Simulation summary

Al4Ga2Se3S3, sheet by r2SCAN meta-GGA (remark: doubtful) -> ionization potential 6.3 eV
In2SSe, sheet by revPBE (remark: doubtful) -> ionization potential 6.3 eV
monoclinic In3Ga2As5(11-20) [Cm, monoclinic], film 6.3 angstroms in thickness by WC -> ionization potential 5.0 eV
InScO3 [C2/m], (001) surface, 13.1 Å film by BLYP -> ionization potential 6.3 eV
trigonal GaAl2As3(11-20) [P3m1, trigonal], film 4.0 angstroms in thickness by HSE06@PBE -> ionization potential 5.9 eV
monoclinic In2AlPAs2(010) [Cm, monoclinic], film 4.1 angstroms in thickness by HSE06 hybrid DFT -> ionization potential 5.8 eV
HfTiO4 [P21/m], (010) surface, 7.3 Å film by DFT (PBE) -> ionization potential 7.4 eV
rhombohedral In2GaAl2P5(11-20) [R3m, rhombohedral], film 8.0 angstroms in thickness by r²SCAN0 -> ionization potential 6.4 eV